Calculated properties

zinc-blende InAs (space group F-43m), C on In's site, charge +1; HSE06 (remark: from a small supercell, whose images affect the defect strongly); distance from C to As (the 4 nearest As): 2.12 Å; stretching force constant between C and As (the 4 nearest As): 4.0 eV/Å²
RhSi (space group P2_13), Si self-interstitial (Si_{i}); r2SCAN (remark: this method missed its lab check on diffusion in compounds; its lowest form is Si on Rh's site plus Rh interstitial); migration barrier: 0.72 eV; activation energy of diffusion, formation plus migration (stoichiometric crystal at 300 °C): 5.63 eV; migration barrier counted from the lowest metastable state on its path: 0.09 eV
amorphous-phase InGaZnO4, Ga atom (bonded to 4 O; 3.63 Å from the defect) at interstitial H (charge -1; as H on metal; nearest metals Zn at 1.7 Å, Zn at 1.7 Å, Zn at 2.6 Å, Zn at 2.8 Å and Zn at 3.3 Å); r2SCAN (remark: not checked against measurements; a learned potential made the glass; usually not the lowest form at this charge; includes a lasting rearrangement of the glass; without the cell's charged background, about 0.2 eV higher per unit of positive charge; with the core hole its sign may differ); initial-state Ga 1s binding-energy shift (relative to its element's mean in the defect-free film): -0.32 eV; initial-state Ga 1s binding-energy shift (relative to the same atom without the defect): 0.13 eV
TiN (space group Fm-3m), freestanding (100) thin film (t = 1.48 nm), 7 monolayers, 300 K, transport along [011]; RPBE on rescaled r2SCAN geometries (remark: not checked against measurements); ballistic conductance per width (Fermi level shifted by -0.2 eV): 20.7 G₀/nm; ballistic conductance per width (Fermi level shifted by -0.1 eV): 22.2 G₀/nm; ballistic conductance per width (Fermi level shifted by +0.1 eV): 25.4 G₀/nm; ballistic conductance per width (Fermi level shifted by +0.2 eV): 27.0 G₀/nm